Calculated properties

According to PET-OMat-S (machine-learned potential), the (100) surface of Sr2CuGe2O7 (P-421m) (12.4 Å film) has a surface energy of 0.89 J/m². According to GGA-PBEsol, a ZrPd2In(1 1 0) slab (Fm-3m) (6.9 Å thick) has a surface energy of 1.51 J/m². At the r2SCAN+rVV10 level, the (010) surface of La2PtSn2 (C2/m) (9.3 Å film) (remark: doubtful: it includes the strain energy of another functional's geometry) shows a surface energy of 1.35 J/m². According to SevenNet-0 (machine-learned potential), the (110) surface of Ti3MoCu2 (P4/mmm) (6.7 Å film) has a surface energy of 1.66 J/m². At the HSE level, a SrPdRuGe2(1 0 0) slab (I-4m2) (4.2 Å thick) (remark: doubtful: it includes the strain energy of another functional's geometry) shows a surface energy of 1.31 J/m². According to r²SCAN, an Y3AuAl3Ge2(10-10) slab (P-62m) (12.1 Å thick) has a surface energy of 1.02 J/m². At the SevenNet-0 (machine-learned potential) level, the (101) surface of W2B (I4/mcm) (9.0 Å film) shows a surface energy of 3.36 J/m². At the PET-OMat-S+D3(BJ) (machine-learned potential) level, a CaMgGe(0 0 1) slab (Pnma) (4.1 Å thick) shows a surface energy of 0.94 J/m². According to GGA-PBEsol, an ordered Ga0.5Al0.5Sb(1 1 0) slab (I-42d) (4.3 Å thick) has a surface energy of 0.51 J/m². At the DFT-LDA level, a ZrAu2(1 0 0) slab (I4/mmm) (5.3 Å thick) shows a surface energy of 2.45 J/m². According to r2SCAN+rVV10, an Y2Ni2Sn(0 1 0) slab (Immm) (5.6 Å thick) has a surface energy of 1.46 J/m². At the HSE level, the (100) surface of Ru2CuO6 (P42/mnm) (6.7 Å film) (remark: doubtful: it includes the strain energy of another functional's geometry) shows a surface energy of 0.86 J/m². At the GGA-PBEsol level, the (110) surface of RuNbO4 (I41md) (4.8 Å film) shows a surface energy of 1.31 J/m². At the MEAM (force field) level, a VPd(1 0 0) slab (Pnma) (4.6 Å thick) shows a surface energy of 2.19 J/m². At the GGA-PBEsol level, a Sc6Sn2N(1 1 1) slab (Fm-3m) (15.4 Å thick) shows a surface energy of 1.25 J/m². According to GGA-PBEsol, a TiPd2In(1 1 0) slab (Fm-3m) (9.0 Å thick) has a surface energy of 1.50 J/m².